Computed values

Within GGA-PBEsol, Hg₂SeTe₃Zn₂ [Pmm2, #25] is found to have an E_f of -0.3 eV/atom.
Within B3LYP+SOC, Ba2Lu2O5 [Ima2] is found to have a theoretical energy gap of 4.1 eV.
Within LDA, O₃SbY [R3m, #160] is found to have a theoretical energy gap of 3.5 eV.
Within GGA-PBEsol, Cl₆LiRbSn [P312, #149] is found to have a Voigt–Reuss–Hill shear modulus of 6.23 GPa, a modulus of elasticity (Hill average) of 16.26 GPa, an elastic constant C11 of 26.02 GPa, an elastic constant C12 of 10.73 GPa and an elastic constant C13 of 9.33 GPa.